Relaxed structures from a DFT study of an extra H atom in amorphous Ta75Si25

They can include metastable forms, forms that only their symmetry keeps from distorting, and reference structures, such as a clean host or a free molecule. Many lattices were held, and may come from another functional. Learned potentials proposed many of the starting structures, and made any amorphous part.

A cell of the glass with one added H atom (1 H, 25 Si and 75 Ta atoms), relaxed in r2SCAN:
101
Lattice="11.7018 0.0509 0.033 0.0524 11.8795 -0.1549 0.0321 -0.152 12.2446" pbc="T T T"
Ta 2.391 4.569 0.03
Si 0.21 2.726 0.223
Ta 4.174 10.334 0.164
Ta 8.625 0.112 0.277
Ta 5.359 4.535 0.564
Ta 5.877 8.082 0.767
H 2.623 9.313 0.783
Si 6.616 10.665 0.764
Ta 1.803 0.812 1.136
Ta 11.592 8.094 1.079
Ta 5.476 1.13 1.236
Ta 2.974 7.334 1.371
Ta 10.068 4.599 1.529
Ta 8.698 9.154 1.537
Si 3.557 2.917 1.59
Ta 7.646 6.105 1.616
Ta 11.169 10.869 1.625
Ta 7.76 2.777 1.926
Si 0.761 5.635 1.902
Ta 10.352 1.528 2.083
Ta 2.249 10.004 2.59
Ta 0.94 2.976 2.713
Si 5.237 6.3 2.667
Ta 5.093 10.576 2.786
Ta 7.973 11.474 2.891
Ta 9.979 7.056 3.105
Ta 3.03 5.119 3.343
Ta 3.423 1.109 3.401
Ta 5.408 3.595 3.557
Ta 1.419 7.409 3.636
Ta 6.917 8.268 3.558
Si 6.049 1.119 3.717
Si 9.897 3.474 3.792
Si 11.589 9.543 3.875
Ta 7.761 4.941 4.049
Ta 0.915 0.114 4.131
Ta 4.124 8.344 4.234
Si 10.025 0.038 4.342
Ta 0.206 4.923 4.476
Ta 8.102 2.058 4.919
Ta 9.012 9.563 4.92
Si 3.492 11.014 4.923
Ta 2.154 2.922 5.188
Ta 5.582 6.248 5.295
Si 8.449 7.034 5.327
Ta 6.311 10.988 5.337
Ta 11.039 2.034 5.596
Ta 11.289 7.626 5.564
Si 4.167 4.26 5.816
Ta 4.646 1.524 5.914
Ta 1.88 9.33 5.876
Ta 9.73 4.902 6.223
Ta 2.301 6.055 6.245
Ta 11.244 10.798 6.333
Ta 6.578 8.43 6.498
Ta 6.485 3.64 6.674
Ta 8.836 0.238 6.825
Ta 1.837 0.815 6.899
Si 4.034 7.934 6.851
Ta 0.626 3.599 7.284
Ta 9.573 7.953 7.436
Ta 4.388 10.455 7.4
Ta 7.459 5.905 7.613
Si 11.634 6.223 7.78
Si 0.216 8.761 7.807
Ta 8.983 2.876 7.943
Ta 6.255 1.104 7.973
Ta 3.515 3.187 8.073
Ta 7.514 10.246 8.117
Ta 4.706 5.772 8.18
Ta 11.084 1.078 8.516
Ta 1.41 10.854 8.746
Ta 2.336 7.866 8.825
Si 3.64 0.706 8.877
Ta 5.586 8.383 9.173
Ta 10.294 10.328 9.238
Ta 1.805 5.176 9.383
Si 8.204 7.686 9.422
Si 11.124 3.516 9.459
Ta 9.443 5.405 9.455
Ta 6.626 3.506 9.59
Ta 8.407 0.566 9.707
Si 3.589 9.796 9.947
Ta 1.537 2.103 10.041
Ta 11.183 7.676 10.113
Si 4.296 4.56 10.381
Ta 5.797 11.554 10.436
Ta 6.622 6.134 10.688
Ta 4.023 7.174 11.032
Ta 7.643 9.459 11.002
Si 2.556 -0.064 11.058
Ta 4.246 2.04 11.173
Ta 9.663 2.514 11.283
Ta 11.384 0.213 11.415
Si 1.553 6.883 11.382
Ta 11.521 5.027 11.511
Ta 1.364 9.569 11.58
Si 6.987 1.976 11.669
Si 10.277 9.616 11.74
Si 8.093 4.397 11.888
Ta 9.183 6.995 11.962

A cell of the glass with one added H atom (1 H, 25 Si and 75 Ta atoms), relaxed in r2SCAN:
101
Lattice="12.0895 0.1548 -0.0631 0.1546 11.7384 -0.2216 -0.0629 -0.2178 12.0149" pbc="T T T"
Ta 10.793 3.833 -0.109
Ta 8.178 11.437 0.105
Si 10.337 9.879 0.25
Ta 2.697 8.439 0.435
Si 4.991 7.389 0.503
Ta 10.598 0.942 0.587
Ta 0.924 2.099 0.578
Ta 10.657 7.284 0.749
Ta 0.812 10.504 0.717
Ta 5.255 0.813 1.047
Ta 0.942 5.296 1.043
Ta 7.887 8.074 1.241
Ta 8.252 2.66 1.341
Si 4.051 10.382 1.349
Ta 3.494 3.651 1.401
Ta 6.346 5.466 1.629
Si 6.594 10.41 1.859
Si 0.861 8.019 2.145
Ta 2.693 0.885 2.157
Si 5.87 3.021 2.223
Si 11.54 3.601 2.378
Ta 9.333 5.211 2.363
Ta 3.031 6.495 2.581
Ta 5.213 8.42 2.741
Si 9.389 0.17 2.772
Ta 11.052 9.8 2.887
Ta 11.966 1.006 3.191
Si 9.593 7.659 3.241
Ta 2.025 10.234 3.179
Ta 7.072 0.901 3.364
Ta 1.86 3.569 3.384
Ta 11.903 6.315 3.455
Ta 4.773 11.013 3.741
Ta 9.643 2.584 3.942
Ta 7.26 6.845 3.943
Ta 7.936 9.755 3.979
Ta 4.583 4.53 4.113
Ta 4.491 1.943 4.169
Ta 7.342 3.941 4.172
Si 3.53 8.752 4.647
Si 4.746 6.833 4.866
Ta 1.071 8.317 4.94
Ta 2.027 0.927 4.955
Ta 11.831 3.973 5.071
Si 0.2 10.806 5.059
Ta 9.727 11.74 5.205
Ta 9.403 5.663 5.378
Ta 2.056 5.796 5.463
Ta 10.504 8.879 5.452
Si 7.764 1.856 5.613
Ta 5.896 8.939 5.789
Ta 6.34 11.633 5.81
Si 11.696 6.62 6.024
Ta 2.601 3.214 6.164
Si 8.185 7.766 6.334
Ta 2.678 10.46 6.314
Ta 11.868 1.603 6.503
Ta 6.61 5.753 6.462
Ta 5.711 3.01 6.594
Si 4.162 5.095 6.709
Si 4 0.997 6.909
Ta 9.377 3.111 7.069
Ta 3.727 7.785 7.178
Ta 8.494 10.115 7.299
Ta 11.972 10.555 7.634
Ta 11.615 4.795 7.768
Ta 1.008 7.698 7.918
Si 9.901 0.647 7.999
Ta 7.322 0.896 8.099
Ta 10.299 7.943 8.065
Si 1.291 2.851 8.261
Ta 5.02 10.476 8.364
Ta 2.315 5.325 8.525
Ta 8.536 5.926 8.467
Ta 6.636 8.115 8.558
Si 2.386 9.733 8.777
Ta 3.955 3.017 8.94
Ta 5.182 5.519 8.934
Ta 2.328 0.664 9.024
Ta 7.08 3.635 9.085
Si 9.739 3.936 9.503
Ta 11.481 1.969 9.568
Si 7.443 10.52 9.667
Ta 10.131 10.857 9.892
Ta 3.843 7.883 9.966
Ta 11.148 6.055 10.19
Ta 5.568 0.801 10.34
Ta 8.658 1.713 10.37
Ta 0.139 8.758 10.409
Si 0.592 11.451 10.407
Ta 8.864 8.283 10.545
Ta 1.483 3.742 10.641
Si 1.509 6.562 10.707
Ta 6.634 6.555 10.832
Ta 3.109 10.83 11.037
Si 3.322 1.781 11.335
Ta 3.67 5.305 11.389
Ta 5.792 9.466 11.409
Ta 5.705 3.317 11.538
H 7.695 3.129 11.567
Ta 8.542 5.015 11.574

A cell of the glass with one added H atom (1 H, 25 Si and 75 Ta atoms), relaxed in r2SCAN:
101
Lattice="12.0895 0.1548 -0.0631 0.1546 11.7384 -0.2216 -0.0629 -0.2178 12.0149" pbc="T T T"
Ta 10.717 3.789 -0.078
Si 10.431 9.848 0.168
Ta 8.264 11.332 0.172
Ta 2.742 8.462 0.449
Ta 10.633 0.857 0.528
Si 5.002 7.371 0.514
Ta 0.907 2.053 0.553
Ta 10.66 7.271 0.742
Ta 0.878 10.499 0.724
Ta 5.388 0.833 0.925
Ta 0.925 5.273 1.044
Ta 7.875 8.073 1.239
Si 4.116 10.437 1.336
Ta 8.256 2.692 1.385
Ta 3.483 3.661 1.38
Ta 6.353 5.443 1.628
Si 6.589 10.41 1.851
Ta 2.763 0.911 2.148
Si 0.879 8.035 2.128
Si 5.85 3.008 2.23
Si 11.557 3.603 2.381
Ta 9.357 5.229 2.372
Ta 3.025 6.501 2.612
Si 9.417 0.235 2.748
Ta 5.218 8.437 2.739
Ta 11.059 9.825 2.817
Ta 11.996 1.019 3.163
Si 9.599 7.684 3.22
Ta 2.084 10.243 3.152
Ta 7.07 0.882 3.381
Ta 1.881 3.569 3.383
Ta 11.919 6.348 3.446
Ta 4.844 11.019 3.766
Ta 9.635 2.603 3.966
Ta 7.27 6.843 3.954
Ta 7.946 9.78 3.971
Ta 4.586 4.534 4.133
Ta 4.542 1.944 4.25
Ta 7.311 3.932 4.176
Si 3.556 8.782 4.651
Si 4.742 6.847 4.843
Ta 2.08 0.924 4.923
Ta 1.098 8.322 4.934
Ta 11.824 4.006 5.034
Si 0.236 10.798 5.006
Ta 9.761 11.735 5.123
Ta 9.428 5.702 5.348
Ta 10.521 8.888 5.417
Ta 2.047 5.795 5.471
Si 7.753 1.855 5.641
Ta 5.913 8.949 5.814
Si 11.706 6.636 6.012
Ta 6.329 11.669 5.97
Ta 2.568 3.193 6.19
Si 8.201 7.775 6.331
Ta 2.692 10.463 6.32
Ta 11.927 1.613 6.431
Ta 6.542 5.794 6.474
Ta 5.682 2.962 6.705
Si 4.131 5.066 6.744
H 8.349 4.825 6.765
Ta 9.492 3.069 7.011
Si 3.983 1.002 7.063
Ta 3.739 7.759 7.177
Ta 8.527 10.117 7.322
Ta 12.035 10.493 7.595
Si 10.07 0.554 7.845
Ta 11.571 4.819 7.768
Ta 1.002 7.716 7.895
Ta 10.291 7.917 8.053
Ta 7.652 0.964 8.205
Si 1.201 2.864 8.28
Ta 4.964 10.356 8.365
Ta 2.258 5.36 8.539
Ta 8.543 5.881 8.477
Ta 6.683 8.1 8.556
Si 2.371 9.732 8.782
Ta 3.815 3.14 8.949
Ta 5.178 5.545 8.945
Ta 2.244 0.686 9.041
Ta 7.028 3.575 9.079
Si 9.655 3.823 9.535
Ta 11.397 1.907 9.575
Si 7.398 10.621 9.69
Ta 10.069 10.891 9.823
Ta 5.388 0.957 9.917
Ta 3.816 7.865 9.971
Ta 11.11 6.038 10.182
Ta 0.139 8.744 10.4
Si 0.556 11.411 10.402
Ta 8.871 8.277 10.528
Ta 1.392 3.757 10.651
Ta 8.226 1.716 10.805
Si 1.474 6.55 10.772
Ta 6.635 6.566 10.831
Ta 3.107 10.831 11.024
Si 3.324 1.78 11.334
Ta 3.653 5.305 11.383
Ta 5.793 9.448 11.399
Ta 5.738 3.295 11.542
Ta 8.509 5.028 11.598

A cell of the glass with one added H atom (1 H, 25 Si and 75 Ta atoms), relaxed in r2SCAN:
101
Lattice="12.0895 0.1548 -0.0631 0.1546 11.7384 -0.2216 -0.0629 -0.2178 12.0149" pbc="T T T"
Ta 10.721 3.768 -0.075
Si 10.424 9.855 0.164
Ta 8.253 11.335 0.162
Ta 10.634 0.853 0.524
Si 4.995 7.38 0.523
Ta 2.734 8.463 0.455
Ta 0.909 2.054 0.56
Ta 0.87 10.496 0.729
Ta 10.716 7.311 0.767
Ta 5.383 0.839 0.931
Ta 0.931 5.269 1.046
Ta 7.863 8.091 1.239
Si 4.111 10.438 1.337
Ta 8.251 2.699 1.386
Ta 3.486 3.664 1.387
Ta 6.352 5.45 1.625
Si 6.583 10.416 1.85
Ta 2.761 0.912 2.148
Si 5.853 3.016 2.238
Si 0.892 8.036 2.158
Si 11.561 3.61 2.386
Ta 9.359 5.237 2.358
Ta 3.034 6.493 2.611
Si 9.414 0.224 2.742
Ta 5.213 8.444 2.747
Ta 11.06 9.818 2.826
Ta 11.995 1.02 3.166
Si 9.599 7.686 3.22
Ta 2.082 10.243 3.158
Ta 7.07 0.883 3.378
Ta 1.886 3.563 3.384
Ta 11.922 6.336 3.453
Ta 4.837 11.023 3.77
Ta 7.266 6.855 3.942
Ta 9.638 2.598 3.957
Ta 7.943 9.781 3.965
Ta 4.592 4.536 4.137
Ta 7.336 3.937 4.184
Ta 4.546 1.947 4.252
Si 3.55 8.78 4.659
Ta 2.08 0.923 4.927
Si 4.748 6.85 4.852
Ta 1.091 8.319 4.943
Ta 11.828 3.994 5.033
Si 0.234 10.798 5.009
Ta 9.759 11.731 5.123
Ta 9.404 5.673 5.363
Ta 10.516 8.887 5.422
Ta 2.051 5.797 5.472
Si 7.762 1.849 5.639
Ta 5.909 8.958 5.815
Si 11.694 6.631 6.01
Ta 6.334 11.669 5.964
Ta 2.568 3.187 6.197
Si 8.192 7.76 6.334
Ta 2.682 10.468 6.324
Ta 11.933 1.606 6.434
Ta 6.569 5.759 6.456
Ta 5.702 2.967 6.706
Si 4.136 5.063 6.739
Ta 9.456 3.12 6.997
Si 3.99 1.007 7.059
Ta 3.727 7.76 7.179
Ta 8.526 10.116 7.319
Ta 12.024 10.494 7.596
Ta 11.575 4.799 7.747
Si 10.064 0.572 7.838
Ta 0.992 7.712 7.896
Ta 10.289 7.9 8.058
Ta 7.649 0.971 8.206
Si 1.204 2.855 8.286
Ta 8.539 5.868 8.434
Ta 4.959 10.36 8.362
Ta 2.257 5.356 8.536
Ta 6.667 8.093 8.553
Si 2.366 9.729 8.783
Ta 3.822 3.138 8.949
Ta 5.178 5.542 8.932
Ta 2.251 0.682 9.044
Ta 7.048 3.591 9.084
Si 9.671 3.834 9.531
Ta 11.396 1.905 9.576
Si 7.388 10.618 9.679
Ta 10.06 10.896 9.814
Ta 5.393 0.951 9.931
Ta 3.823 7.869 9.974
Ta 11.175 6.015 10.161
Ta 0.154 8.749 10.404
Si 0.554 11.413 10.405
Ta 8.845 8.315 10.514
Ta 1.395 3.756 10.653
Ta 8.229 1.723 10.803
Si 1.495 6.551 10.774
Ta 6.606 6.558 10.832
Ta 3.099 10.829 11.027
H 9.654 6.608 11.214
Si 3.323 1.784 11.335
Ta 3.661 5.303 11.385
Ta 5.785 9.454 11.395
Ta 5.733 3.298 11.544
Ta 8.48 4.984 11.585

A cell of the glass with one added H atom (1 H, 25 Si and 75 Ta atoms), relaxed in r2SCAN:
101
Lattice="12.0895 0.1548 -0.0631 0.1546 11.7384 -0.2216 -0.0629 -0.2178 12.0149" pbc="T T T"
Ta 10.739 3.797 -0.093
Si 10.428 9.848 0.163
Ta 8.26 11.323 0.167
Ta 2.72 8.467 0.441
Ta 10.635 0.856 0.524
Si 4.975 7.39 0.507
Ta 0.915 2.048 0.551
Ta 10.665 7.272 0.741
Ta 0.87 10.503 0.724
Ta 5.377 0.832 0.93
Ta 0.933 5.28 1.044
Ta 7.889 8.081 1.242
H 7.967 4.611 1.263
Si 4.111 10.431 1.335
Ta 8.267 2.618 1.403
Ta 3.487 3.66 1.384
Ta 6.251 5.476 1.655
Si 6.583 10.408 1.847
Ta 2.762 0.911 2.148
Si 0.878 8.038 2.135
Si 5.856 3.006 2.241
Si 11.565 3.601 2.376
Ta 9.404 5.229 2.41
Ta 3.042 6.502 2.592
Si 9.415 0.236 2.744
Ta 5.222 8.431 2.743
Ta 11.057 9.829 2.817
Ta 12.001 1.019 3.162
Si 9.608 7.69 3.223
Ta 2.083 10.242 3.155
Ta 7.069 0.869 3.39
Ta 1.887 3.569 3.384
Ta 11.932 6.348 3.454
Ta 4.837 11.018 3.764
Ta 7.275 6.854 3.947
Ta 9.635 2.604 3.967
Ta 7.943 9.779 3.962
Ta 4.589 4.532 4.139
Ta 7.322 3.92 4.212
Ta 4.541 1.944 4.255
Si 3.555 8.773 4.652
Ta 2.081 0.92 4.931
Si 4.754 6.844 4.853
Ta 1.095 8.325 4.94
Ta 11.829 4.009 5.03
Si 0.236 10.801 5.006
Ta 9.762 11.73 5.121
Ta 9.411 5.676 5.356
Ta 10.519 8.892 5.42
Ta 2.06 5.804 5.471
Si 7.761 1.838 5.649
Ta 5.913 8.954 5.816
Si 11.699 6.638 6.012
Ta 6.326 11.666 5.975
Ta 2.574 3.192 6.194
Si 8.198 7.759 6.338
Ta 2.689 10.463 6.319
Ta 11.928 1.617 6.425
Ta 6.578 5.756 6.461
Ta 5.706 2.965 6.714
Si 4.142 5.066 6.74
Ta 9.452 3.123 6.996
Si 3.985 1.009 7.062
Ta 3.73 7.766 7.175
Ta 8.525 10.114 7.319
Ta 12.029 10.501 7.597
Si 10.065 0.573 7.833
Ta 11.566 4.81 7.755
Ta 0.997 7.717 7.896
Ta 10.291 7.918 8.057
Ta 7.653 0.969 8.214
Si 1.202 2.864 8.278
Ta 4.963 10.359 8.363
Ta 2.261 5.359 8.534
Ta 8.549 5.87 8.455
Ta 6.674 8.092 8.556
Si 2.369 9.735 8.781
Ta 5.182 5.547 8.938
Ta 2.246 0.689 9.043
Ta 3.822 3.142 8.952
Ta 7.046 3.596 9.1
Si 9.664 3.819 9.528
Ta 11.397 1.903 9.57
Si 7.397 10.614 9.686
Ta 10.062 10.896 9.814
Ta 5.389 0.951 9.927
Ta 3.821 7.868 9.969
Ta 11.106 6.039 10.173
Ta 0.131 8.747 10.401
Si 0.554 11.41 10.398
Ta 8.868 8.271 10.526
Ta 1.398 3.751 10.649
Ta 8.217 1.715 10.812
Si 1.469 6.55 10.76
Ta 6.621 6.564 10.844
Ta 3.107 10.837 11.024
Si 3.323 1.781 11.335
Ta 3.647 5.313 11.383
Ta 5.79 9.45 11.391
Ta 5.713 3.297 11.531
Ta 8.535 5.045 11.556

A cell of the glass with one added H atom (1 H, 25 Si and 75 Ta atoms), relaxed in r2SCAN:
101
Lattice="11.9654 -0.1192 0.183 -0.1213 11.8921 0.0737 0.1848 0.0746 11.9738" pbc="T T T"
Si 1.206 1.338 0.268
Ta 10.173 4.466 0.298
Ta 2.079 10.687 0.297
Si 9.136 9.646 0.667
Ta 5.027 11.241 0.688
Ta 5.634 6.305 0.751
Ta 6.681 9.184 0.785
Ta 6.406 1.811 0.933
Si 9.071 1.808 0.938
Ta 8.637 6.923 0.95
Ta 1.603 3.803 1.045
Ta 10.819 11.738 1.089
Ta 7.612 4.131 1.313
Ta 3.866 8.703 1.515
Ta 11.476 6.521 1.707
Ta 4.532 3.984 1.772
Ta 3.598 1.302 1.99
Ta 11.277 2.522 2.182
Ta 2.582 6.186 2.277
Ta 1.159 8.862 2.309
Ta 7.995 11.285 2.397
Ta 0.992 0.456 2.841
Si 2.979 10.701 2.848
Ta 10.494 9.393 2.859
Si 7.102 7.899 3.027
Si 5.961 0.616 3.07
Si 4.828 7.031 3.18
Si 9.31 7.157 3.443
Ta 8.342 2.055 3.502
Ta 5.689 9.944 3.493
Ta 9.68 4.657 3.632
Ta 6.78 5.368 3.614
Ta 0.439 4.947 3.711
Ta 2.368 2.978 3.767
H 11.835 8.633 4.063
Ta 5.484 2.906 4.175
Ta 10.272 11.743 4.371
Ta 3.898 0.371 4.693
Ta 3.763 5.222 4.712
Ta 3.322 8.789 4.689
Si 1.699 6.903 4.8
Ta 0.786 10.225 4.801
Ta 8.602 9.378 4.854
Ta 11.61 2.467 4.983
Ta 11.153 7.106 5.227
Ta 7.152 0.085 5.3
Si 1.498 0.916 5.447
Si 7.904 3.897 5.439
Ta 5.785 7.606 5.531
Ta 8.323 6.479 5.893
Si 4.949 10.286 5.966
Ta 9.38 1.835 6.215
Ta 3.375 2.614 6.502
Ta 10.434 4.498 6.524
Si 6.281 2.337 6.627
Ta 1.343 4.861 6.583
Ta 5.729 4.894 6.59
Si 9.145 11.201 6.719
Si 3.439 6.834 6.779
Ta 1.187 8.515 6.957
Ta 7.15 9.72 7.163
Ta 2.553 11.148 7.229
Ta 11.661 11.239 7.197
Ta 10.03 8.731 7.291
Ta 5.197 0.16 7.694
Ta 0.462 2.074 7.682
Si 11.693 6.464 7.822
Ta 7.968 4.175 8.073
Si 3.511 4.662 8.096
Ta 4.296 8.929 8.065
Ta 7.677 0.911 8.316
Ta 7.029 7.395 8.303
Si 9.375 6.404 8.432
Si 9.913 2.403 8.633
Si 2.965 1.365 8.739
Ta 5.213 2.907 9
Ta 2.039 6.538 9.107
Si 11.399 9.612 9.272
Ta 9.932 11.718 9.275
Ta 11.006 4.524 9.416
Ta 5.307 5.917 9.511
Ta 1.875 9.365 9.613
Ta 1.8 3.421 9.652
Ta 0.938 0.088 9.926
Ta 6.511 10.213 9.857
Ta 3.83 11.245 10.067
Ta 8.978 8.826 10.156
Si 6.169 0.874 10.445
Ta 11.202 7.121 10.455
Ta 8.318 2.767 10.642
Ta 8.274 5.603 10.634
Si 6.8 7.698 10.796
Ta 4.327 8.498 10.775
Ta 11.205 2.096 11.027
Si 0.743 5.328 11.138
Ta 3.491 5.049 11.223
Ta 3.883 2.039 11.321
Si 6.01 4.08 11.354
Ta 8.297 11.82 11.476
Ta 1.904 7.6 11.886
Ta 11.704 9.391 11.875

A cell of the glass after its guest was taken out (25 Si and 75 Ta atoms), relaxed in r2SCAN:
100
Lattice="11.9654 -0.1192 0.183 -0.1213 11.8921 0.0737 0.1848 0.0746 11.9738" pbc="T T T"
Si 1.178 1.327 0.288
Ta 10.119 4.47 0.283
Ta 2.027 10.666 0.323
Ta 5.522 6.272 0.67
Si 9.112 9.618 0.711
Ta 5.021 11.231 0.666
Ta 6.634 9.126 0.807
Ta 6.4 1.788 0.923
Si 9.066 1.844 0.906
Ta 1.6 3.803 1.043
Ta 8.588 6.915 0.961
Ta 10.776 11.756 1.1
Ta 7.532 4.146 1.296
Ta 3.846 8.752 1.503
Ta 4.505 3.926 1.721
Ta 11.463 6.482 1.684
Ta 3.599 1.261 2.002
Ta 11.265 2.54 2.194
Ta 2.733 6.171 2.248
Ta 1.151 8.68 2.429
Ta 8.015 11.239 2.452
Ta 0.972 0.436 2.838
Ta 10.573 9.395 2.861
Si 2.906 10.668 2.906
Si 5.987 0.625 3.079
Si 7.269 8.054 3.115
Si 4.944 7.207 3.153
Si 9.381 7.155 3.43
Ta 8.424 2.03 3.451
Ta 5.669 9.963 3.507
Ta 9.707 4.656 3.631
Ta 6.803 5.447 3.589
Ta 0.465 5.024 3.678
Ta 2.38 2.993 3.753
Ta 5.502 2.937 4.134
Ta 10.305 11.771 4.393
Ta 3.788 5.286 4.65
Ta 3.925 0.386 4.705
Si 1.696 7.008 4.736
Ta 3.361 8.833 4.763
Ta 0.755 10.153 4.804
Ta 8.744 9.394 4.904
Ta 11.651 2.501 4.993
Ta 11.171 7.141 5.242
Ta 7.18 0.076 5.309
Si 1.484 0.879 5.424
Si 7.877 3.926 5.401
Ta 5.817 7.624 5.549
Ta 8.328 6.497 5.883
Si 4.988 10.313 5.993
Ta 9.346 1.88 6.173
Ta 3.351 2.626 6.477
Ta 10.435 4.522 6.498
Ta 1.375 4.922 6.533
Si 6.253 2.323 6.595
Ta 5.699 4.885 6.565
Si 3.463 6.828 6.779
Si 9.169 11.238 6.759
Ta 1.216 8.499 6.99
Ta 7.182 9.736 7.173
Ta 2.546 11.149 7.228
Ta 11.678 11.207 7.227
Ta 10.044 8.71 7.346
Ta 5.19 0.17 7.719
Ta 0.452 2.056 7.66
Si 11.689 6.458 7.831
Ta 7.949 4.159 8.052
Si 3.486 4.645 8.123
Ta 4.291 8.937 8.081
Ta 7.674 0.912 8.322
Ta 7.042 7.415 8.293
Si 9.363 6.38 8.424
Si 9.906 2.386 8.614
Si 2.954 1.358 8.722
Ta 5.205 2.904 8.984
Ta 2.039 6.548 9.095
Si 11.386 9.613 9.326
Ta 9.923 11.716 9.309
Ta 10.984 4.51 9.404
Ta 5.306 5.923 9.463
Ta 1.77 3.39 9.638
Ta 1.853 9.345 9.646
Ta 0.946 0.093 9.941
Ta 6.494 10.212 9.87
Ta 3.803 11.23 10.072
Ta 8.959 8.823 10.185
Si 6.152 0.869 10.435
Ta 11.174 7.104 10.464
Ta 8.297 2.756 10.623
Ta 8.233 5.591 10.621
Si 6.775 7.689 10.784
Ta 4.305 8.495 10.781
Ta 11.198 2.117 11.027
Ta 3.479 5.003 11.146
Si 0.72 5.299 11.123
Ta 3.84 1.991 11.307
Si 5.985 4.049 11.313
Ta 8.273 11.795 11.508
Ta 1.922 7.529 11.907
Ta 11.696 9.343 11.93
